Simulation summary

Task: estimate the PBE0-D3(BJ)//ωB97X-D3(BJ) result for gaseous FeI2(CO)⁺ (quartet, rearranged, cation of: carbonyldiiodoiron).
Answer: electronic energy of the sextet relative to the quartet 0.16 eV

Task: estimate the ωB97M-V//ωB97X-D3(BJ) result for gaseous MoCl2(NCMe)2⁻ (quartet, anion of: bis(acetonitrile)dichloromolybdenum) (remark: a ground state's spin is unsure; the ion is at best metastable).
Answer: electronic energy of the sextet relative to the quartet 0.07 eV

Q: What does r2SCAN-D4//ωB97X-D3(BJ) give for gaseous MnMe(CO)⁻ (quartet, anion of: carbonyl(methyl)manganese)?
A: The electronic energy of the sextet relative to the quartet is 0.14 eV.

Q: What does r2SCAN-D4//ωB97X-D3(BJ) give for gaseous Mo(CO)(NH3)⁻ (quartet, anion of: ammine(carbonyl)molybdenum)?
A: The electronic energy of the sextet relative to the quartet is 0.22 eV.

Q: What does r2SCAN-D4//ωB97X-D3(BJ) give for gaseous RuCl2Br2⁻ (quartet, anion of: dibromodichlororuthenium)?
A: The electronic energy of the sextet relative to the quartet is 0.05 eV and the electronic energy of the doublet relative to the quartet is 0.52 eV.

Q: What does PBE0-D3(BJ)//ωB97X-D3(BJ) give for gaseous RuClBr⁺ (quartet, cation of: bromochlororuthenium)?
A: The electronic energy of the sextet relative to the quartet is 0.01 eV.

Task: estimate the PBE0-D3(BJ)//ωB97X-D3(BJ) result for gaseous WCl2⁻ (quartet, anion of: tungsten dichloride) (remark: a ground state's spin is unsure).
Answer: electronic energy of the sextet relative to the quartet -0.32 eV

Q: What does PBE0-D3(BJ)//ωB97X-D3(BJ) give for gaseous WFCl⁻ (quartet, anion of: chlorofluorotungsten) (remark: a ground state's spin is unsure)?
A: The electronic energy of the sextet relative to the quartet is 0.07 eV.